optB86b-vdW predicts that Nb3In [Pm-3n] has a D(E) averaged from about 0.4 eV below to about 0.4 eV above E_F of 1.335 states/eV per atom.

PBEsol predicts that Mo at the vanadium position in Ba1 P2 V2 [I4/mmm] (1 in 10) has a D(E) averaged from about 0.4 eV below to about 0.4 eV above E_F of 0.623 states/eV per atom.